First-principles data

When the orthorhombic ordered Hg₀.₅Zn₀.₅Te (100) surface in Pna2₁ (3.8 Å slab) is calculated with HSE06, the VBM depth below vacuum is 5.7 eV.

We ran rev-vdW-DF2 on the (10-10) surface of Ti2NbRu6Al3 in P-3m1 (7.4 Å film) (remark: doubtful: it includes the strain energy of another functional's geometry) and found that its specific surface energy is 2.9 J/m2.

When a (101) film of Nb5Al3 (about 11 Å thick) is calculated with HSE06, the mean density of states in a window of roughly ±0.2 eV centred on E_F is 0.605 states/eV per atom.

We ran PBEsol on a neutral Al antisite on the Ga site (Al_{Ga}) in orthorhombic ordered In₀.₁₂₅Ga₀.₂₅Al₀.₆₂₅N in C222 (supercell of 32 atoms) and found that its median photon energy of the optical transitions is 7.544 eV.

We ran WC on cubic PbMgBa₆O₂ in Fm-3m and found that its cell volume per atom is 33 Å³/atom.

When Pt substituting for Lu in fergusonite LuNbO4 in C2/c (1 in 4) is calculated with HSE06, the calculated widest gap in the density of states around E_F is 2.088 eV, the calculated energy gap between occupied and unoccupied states is 2.088 eV, the net spin magnetisation per cell is 1 μ_B and the highest spin magnetic moment among all atomic sites is 0.582 μ_B.

We ran r2SCAN on the (100) surface of BaAlSiF in P4/nmm (8.4 Å film) and found that its electron affinity (EA) is 3.2 eV.

We ran HSE06 on a neutral Rh vacancy in Rh6In3B2Sn2 in P-62m (26-atom cell) and found that its mean density of states in a window of roughly ±0.4 eV centred on E_F is 0.290 states/eV per atom.

When Pd6Au2Ag in C2/m is calculated with PBEsol, the cell volume per atom is 15 Å³/atom.

We ran HSE12s on a neutral Si vacancy defect (Vac_{Si}) (site 2 of 3) in trigonal Ti₂NbSi₃C₆ in P3m1 (supercell of 48 atoms) and found that its mean density of states in a window of roughly ±0.4 eV centred on E_F is 0.083 states/eV per atom.

We ran r2SCAN on Sb on the Si site (Sb_{Si}) in tetragonal zirconium silicate in I4₁/amd (1 in every 6 substituted) and found that its energy of substitution is 8.5 eV.

When tetragonal ordered FeGe₀.₅Si₀.₅ in P4/mmm is calculated with PET-OMat-S (machine-learned potential), the enthalpy of formation is -0.2 eV atom⁻¹.

When Co on the Pt site (Co_{Pt}) in hexagonal Pt₂B in P6₃/mmc (1 in every 16 substituted) is calculated with rVV10, the mean density of states in a window of roughly ±0.4 eV centred on E_F is 0.569 states/eV per atom, the spin polarisation in the vicinity of the Fermi level is -11.32 % and the highest spin magnetic moment among all atomic sites is 1.321 μ_B.

We ran MACE-MPA-0 (machine-learned potential) on monoclinic RhFeLa₂Si₄ in Pm and found that its cell volume per atom is 19 Å³/atom.

When the hexagonal FeMn (11-20) surface in P-6m2 (4.9 Å slab) is calculated with PBEsol (remark: doubtful), the E_vac − E_F is 4.2 eV.

When the cubic Pt₃Mg (111) surface in Pm-3m (4.5 Å slab) is calculated with PBEsol (remark: doubtful), the mean density of states in a window of roughly ±0.2 eV centred on E_F is 0.962 states/eV per atom.